Simulation summary

When the (110) surface of NiAl4 in I4/m (8.6 Å film) is calculated with PBE, the density of states within about 0.2 eV of the Fermi level is 0.450 states/eV per atom.